r²SCAN+U predicts that Ba3FeRu2O9 (#186) has a largest sphere-integrated spin magnetisation of 3.84 μB, a splitting between spin-up and spin-down bands averaged over the top 1 eV of filled states of 0.001 eV, an average spin splitting within 1 eV above the conduction band minimum of 0.002 eV, a max. current spin polarization P_max of 0.0 % and an energy of the lowest competing magnetic order relative to the lowest altermagnetic order of 12 meV per magnetic atom.
r2SCAN gives Ba2CoN2 (#139) a largest sphere-integrated spin magnetisation of 2.04 μB.
r²SCAN+U gives V4O5F7 (P1) a largest sphere-integrated spin magnetisation of 0.75 μB.
r2SCAN predicts that Ca6MnN5 (P63/mcm) has a largest sphere-integrated spin magnetisation of 1.63 μB.